Simulation summary

[SevenNet-0 (machine-learned potential)] tetragonal ScAlN2 (P4/mmm, no. 123), +3% shear strain between [100] and [001]: ΔE vs. the undeformed cell = 4.293 meV atom⁻¹, shear component of the stress tensor = 4.541 GPa
[PET-OMAD-S (machine-learned potential)] tetragonal ZrTiO4 (I-4m2, no. 119), +1.6% biaxial strain in the (001) plane, other dimensions held: ΔE vs. the undeformed cell = 8.747 meV atom⁻¹, ⟨σ∥⟩ (tension positive) = 6.596 GPa